Computed values

- VN (space group P-6m2, no. 187), migration of the indium interstitial: r2SCAN meta-GGA Bader charge of In in the lowest-energy configuration 1.40 e, magnetic moment of In in the lowest-energy state 0.02 μB, ΔV_rel (ground state) 27.1 Å^3, shortest In-N distance in the lowest-energy state 2.17 Å, shortest In-V distance in the lowest-energy state 2.50 Å
- Ge (Fd-3m) with Mg on 3.12% of the Ge sites (1.4×10²¹ cm⁻³), periodic array of neutral dopants, at the undoped r2SCAN lattice, no spin-orbit coupling, conduction band edge taken at L: r2SCAN meta-GGA (remark: not checked against measurements) energy shift on doping of the lowest component of the split conduction band minimum 0.079 eV, spectral weight (split conduction band edge, lowest level) 71 %, energy of the second-lowest split conduction-band-edge level in the doped crystal relative to the undoped edge 0.534 eV, unfolding weight of the second CBM sublevel in order of increasing energy 12 %
- the reactant complex of the gas-phase protolysis YCl3 + HI → YCl2I + HCl, singlet: r²SCAN-D4//ωB97X-D3(BJ) (remark: not checked against measurements) enthalpy at 298 K with respect to the infinitely separated reactants -52.6 kJ/mol
- diamond-cubic Ge (space group Fd-3m), B on Ge's site next to interstitial O, at the measured lattice, charge -1, C1 but nearly Cs symmetry, local vibrational mode: the 5th highest of 5: r2SCAN meta-GGA isotopic shift in harmonic frequency when the defect's ¹⁶O is replaced by ¹⁸O -1.9 cm^-1
- zincblende GaAs, S(As)-Ga(As) associate, charge +1, spin 1, about Cs symmetry, nucleus: As with 4 Ga at 2.45 to 2.49 Å, 3.94 Å from the atom with the most spin, mean of 2 alike: DD-PBE0 on HSE06 geometries (remark: the ground state is unsure) eQV_zz/h at the ⁷⁵As nucleus -25.0 MHz, Voronoi atomic spin population ρ 0.067 electrons
- Ru (space group P6_3/mmc, no. 194), (0001) cleavage through a layer of substitutional Se on Ru sites, Se coverage 3.95 atoms nm⁻² or 1 per 4 primitive 1×1 cells of the plane, no net cell charge, cut through a 2.13 Å interlayer gap, Se embedded in the bulk before separation: r2SCAN meta-GGA Bader charge on Se -0.18 e, nearest Se–Ru separation 2.472 Å, out-of-plane expansion at the sheet 0.04 Å
- the reactant complex of the gas-phase insertion Pt(CH3)2(CO)2 + SiHCl → Pt(SiHClCH3)(CH3)(CO)2, singlet: ωB97X-D3(BJ) platinum–carbon distance for the bond that the reaction cleaves 2.08 Å, Mayer bond index of the Pt-C bond that the reaction cleaves 0.88, distance between the Pt and Si atoms that become bonded in the reaction 2.48 Å, Mayer bond order of the new Pt–Si bond made by the reaction 0.59, distance between the Si and C atoms that become bonded in the reaction 3.04 Å, Mayer bond order of the new Si–C bond made by the reaction 0.09
- gaseous TeBr2, name: tellurium dibromide: binary-encounter-Bethe (BEB) theory on Hartree-Fock orbitals with an ωB97M-V threshold (remark: this method missed its lab check) peak electron-impact TICS 12.9 Å²
- Mo (space group Im-3m), ordered alloy with Se on 1 of 16 Mo sites, neutral Mo15Se cell of symmetry Pm-3m: r2SCAN meta-GGA mean lattice parameter ⟨a⟩ (host-cell basis) 3.150 Å
- reaction of aqueous HF with Si(SiH3)3-H (a cluster model of silicon) that breaks the Si-H bond, explicit solvation by 2 further H2O, 1 mol dm⁻³ etchant, direct mechanism involving no adduct, as an alternative to the lowest route found: DLPNO-CCSD(T)/CBS//B3LYP-D4 plus ωB97M-V/SMD solvation (remark: this method missed its lab check) free energy of activation ΔG_act (25 °C, max. rise from reactants or any prior minimum) 159.7 kJ/mol
- hydroxylated monoclinic-phase HfO2(-111) at 2.3 terminal OH, 2.3 bridging OH and 2.3 H2O per nm², reaction O-H* + Si2Cl6 → O-Si(SiCl3)Cl2* + HCl (first ligand exchange; SiCl3 = trichlorosilyl), in-plane supercell area of 1.31 nm²: RPBE//r²SCAN+rVV10 (remark: not checked against measurements) energy of reaction ΔEr at the most favourable site studied (reactants and products both separated) 0.66 eV
- α-cristobalite SiO2(101) with 4.9 single silanols per nm², reaction O-H* + O-Ta(NMe2)4* → (O)2Ta(NMe2)3* + HNMe2 (later ligand exchange; following O-H* + Ta(NMe2)5 → O-Ta(NMe2)4* + HNMe2; the grafted Ta is bonded to one O of the surface), 1.63 nm² cell: HSE06-D3(BJ)//r²SCAN+rVV10 with a ωB97M-V cluster correction (remark: not checked against measurements) energy of the separated products relative to the initial state -0.40 eV, energy of reaction to the adsorbed products, without desorption -0.92 eV, energy change on desorption of the product molecule (adsorbed → gas) 0.52 eV
- dissociation of adsorbed HCOOH to adsorbed COOH and H on Ir(211) with 1.6 preadsorbed acetylacetonate ligands per nm², 1.82 nm² cell, acac: acetylacetonate: optB88-vdW//rev-vdW-DF2 (remark: the same calculation in rev-vdW-DF2 missed its lab check on clean surfaces' barriers; the layer has a lower arrangement that the search missed; counts from the reactant's rearranged layer; the top may be too high, as its layer is in a higher form than the reactant's; the search may have missed a lower arrangement of the layer; any barrier to entering the layer is left out) apparent activation barrier, referenced to the gas-phase reactant -0.72 eV
- cubic BN, H(i)-C(B) associate, charge -1, spin 1/2, about Cs symmetry, nucleus: B with 4 N at 1.49 to 1.59 Å, 2.38 Å from the atom with the most spin: HSE06 hybrid DFT (remark: this charge is never the stable one; in a test radical the isotropic part was over 25% off the all-electron value) ¹¹B Fermi contact term A_iso 5.39 MHz, axial part b of the boron-11 hyperfine tensor (where A∥ = a + 2b) 1.90 MHz
- lone aluminum adatom at a B step on Al(111) whose edge has silver in every second site: transition-state theory on RPBE with r²SCAN+rVV10's prefactor (remark: the same calculation in r2SCAN+rVV10 missed its lab check on barriers; the adatom is metastable, as it's lower once it enters or rearranges the surface; the added element's arrangement is assumed) interlayer mass-transport rate per path, hopping mechanism, downward, at 25 °C 1.4e+07 s⁻¹, interlayer mass-transport rate per path, hopping mechanism, downward, at 100 °C 1.5e+08 s⁻¹, interlayer mass-transport rate per path, hopping mechanism, downward, at 250 °C 2.4e+09 s⁻¹, interlayer mass-transport rate per path, hopping mechanism, downward, at 400 °C 1.1e+10 s⁻¹
- antipolar orthorhombic (Pbca) HfO2 with Y on 6.25% of the cation sites and compensating vacancies on 1.56% of the O sites, clamped to the polar phase's (111) plane at -2% biaxial strain, in its own lowest orientation, one quasi-random Hf30Y2O63 cell: r²SCAN+rVV10 (remark: not checked against measurements) energy relative to the polar o-phase (Pca2_1) film -16.6 meV per formula unit
- fluorinated anatase TiO2(101), with 10.3 F per nm², reaction Ti(NMe2)4* → Ti vacancy + Ti(NMe2)4(g) at a top Ti atom (originally bonded to 4 O and 2 F), 1.16 nm² cell: ωB97M-V//r²SCAN+rVV10 (remark: not checked against measurements; a state may be metastable) energy required for desorption of the etch product 2.51 eV
- Ga2O3 in non-crystalline form, one Ne atom, at rest in the lowest-energy site of one cell, centered 2.41 Å from the nearest atom of the pristine glass, shortest contact Ne–O 2.54 Å: r²SCAN+rVV10 (remark: a learned potential made the glass) Bader charge on Ne -0.04 e, maximum atomic displacement of the glass 0.13 Å, strain energy of the glass network 0.05 eV
- ligand-exchange pathway from Ni(CH3)Cl + Al(CH3)3 to Ni(CH3)2 + Al(CH3)2Cl in the gas phase: transition-state theory with Eckart tunneling on r²SCAN-D4//ωB97X-D3(BJ) (remark: not checked against measurements; overstated, as the saddle lies below the reactants) log₁₀ of the second-order rate constant (cm³ molecule⁻¹ s⁻¹) in the infinite-pressure limit at 100 °C -9.8, log₁₀ of the second-order rate constant (cm³ molecule⁻¹ s⁻¹) in the infinite-pressure limit at 200 °C -10.6, log₁₀ of the second-order rate constant (cm³ molecule⁻¹ s⁻¹) in the infinite-pressure limit at 300 °C -11.2, log₁₀ of the second-order rate constant (cm³ molecule⁻¹ s⁻¹) in the infinite-pressure limit at 400 °C -11.6
- N_O point defect close to the interface of amorphous Al2O3 on amorphous InGa3Zn2O8, interface 1, depth 0.2 Å into a-InGa3Zn2O8, CN(Al) = 1, CN(Ga) = 1, CN(Zn) = 1: HSE06 hybrid DFT (remark: one site in one model; this method missed its lab check) isotropic HFCC (14N) of the atom with the largest spin population, charge state +4 18.6 MHz
- one tin atom incorporated on the titanium sublattice of Ti5Si3 at 0.2 Å below the Si/Ti-terminated (0001) face: RPBE on rescaled rev-vdW-DF2 geometries (remark: the same calculation in rev-vdW-DF2 missed its lab check on pure metals) Sn-for-Ti substitution energy vs. α-Sn(s) and Ti(s) 0.25 eV, E_segr from a like site at 5.1 Å depth to this site (negative if exothermic) -1.92 eV
- 2H-MoTe2 (space group P6_3/mmc, no. 194), Gd(Mo) center: r²SCAN+rVV10 with HSE06 band edges (remark: the carriers may be the host's own; this method missed its lab check; 4f levels left out) (0/−) CTL above the VBM 0.47 eV, (0/−) CTL below the CBM 0.72 eV, (−/2−) CTL above the VBM 0.78 eV, (−/2−) CTL below the CBM 0.41 eV
- 3C-SiC, Au(Si) center, 3C polytype, charge +1, spin 1, about C1 symmetry, nucleus: C with 3 Si at 1.86 to 1.87 Å and 1 Au at 2.12 Å, with the most spin: r²SCAN on HSE06 geometries (remark: the ground state is unsure) Voronoi atomic spin population ρ 0.374 electrons
- acid–base equilibrium [In(C2H3N3)2(H2O)4]³⁺ ⇌ H⁺ + [In(C2H3N3)2(OH)(H2O)3]²⁺ in aqueous medium, ligand, in any protonation state: 1,2,4-triazole: r²SCAN-D4/SMD//B3LYP-D4 with no outer waters and a literature proton hydration energy (remark: the same calculation in ωB97M-V/SMD missed its lab check; the method's mean absolute error on like measurements is 4.0 log units) pKa value at 25 °C 0.1
- polar Pca2₁ phase of ZrO2 with 6.25 cat.% Ge and 6.25 cat.% Ce, cell and ions relaxed to zero stress, single Zr28Ge2Ce2O64 SQS cell: r²SCAN+rVV10 density 6.053 g/cc, effective infrared-active mode frequency 259 cm^-1
- TaN (space group P-62m, no. 189), migration of the silicon interstitial: HSE06 on r²SCAN geometries (remark: not checked against measurements; a lower path may be missing; a hybrid on so coarse a k-mesh is unreliable in a metal) Em along [001] 3.56 eV
- reaction Ni(PF3)* → Ni* + PF3* on Ni/Si-terminated NiSi(010) (axes b < a < c): optB88-vdW//rev-vdW-DF2 (remark: the same calculation in rev-vdW-DF2 missed its lab check; the surface itself rearranges; no saddle, as the path falls straight to the products) energy of the highest point on the proposed path relative to the adsorbed reactant 0.47 eV
- amorphous oxide with a metal composition of In:Ga:Zn = 1:1:2, Ga atom (bonded to 4 O; 3.73 Å from the defect) (the lower in coupling of 2 such) at an O vacancy with one H 4.8 Å away (charge -1; as H on metal; the missing O was bonded to 1 In and 2 Zn; the metals nearest to the vacant site are In at 1.4 Å, Zn at 2.0 Å, Zn at 2.5 Å, Zn at 3.1 Å and Zn at 3.3 Å): r2SCAN meta-GGA (remark: such values missed their lab check; a learned potential made the glass; metals trap two of the electrons, and in HSE06 such forms are almost never as stable as charge +1) ⁷¹Ga QCC (C_Q) -18.8 MHz, asymmetry parameter η of the electric field gradient tensor 0.56
- arsenic on the silicon site near the interface of HfO2/SiO2 on Si0.75Ge0.25(001) strained to silicon, 3.1 Å beneath interface 1 in Si0.75Ge0.25, upper (001) Si0.75Ge0.25–SiO2 interface: HISS (remark: one site in one model; shallow levels aren't counted) stable charge state across the Si0.75Ge0.25 band gap 1 e
- an O vacancy near the interface of Al2SiO5 on GaN(0001), 3.7 Å into the amorphous Al2SiO5 from interface 2, the N face, (000-1), of GaN against Al2SiO5, at a site bonded to 1 Al + 1 Si: HSE06 hybrid DFT (remark: one site in one model; one charge is only metastable; includes a wider rearrangement of the stack; not converged with the cell's size; a lower structure may be missing; this method missed its lab check) thermodynamic charge-state transition energy (+2/+1) from the valence band top of GaN 3.64 eV, EC − Et (+2/+1, GaN) -0.43 eV, (+2/+1) charge transition level above the a-Al2SiO5 VBM 4.54 eV, separation between the amorphous Al2SiO5 conduction-band edge and the +2/+1 trap level, EC − Et 1.18 eV
- diffusion of the Ti self-interstitial along the Σ13 (510)[001] symmetric tilt grain boundary in rock-salt TiN: r2SCAN meta-GGA (remark: not checked against measurements; may depend on the cell's width) activation energy for migration along [1-50] 5.79 eV, migration barrier along the easiest direction, referenced to bulk 0.68 eV, migration barrier in the easiest direction minus the bulk's, plus the segregation energy -8.34 eV
- amorphous oxide with a metal composition of In:Ga:Zn = 3:1:1, O atom (bonded to 4 In; 2.92 Å from the defect) at interstitial H (charge -1; as H on metal; nearest metals In at 1.8 Å, In at 2.3 Å, In at 2.7 Å, In at 3.0 Å and Ga at 3.2 Å): LAK on r²SCAN geometries (remark: such values missed their lab check; a learned potential made the glass; usually not the lowest form at this charge) C_Q (e²qQ/h) of ¹⁷O -1.43 MHz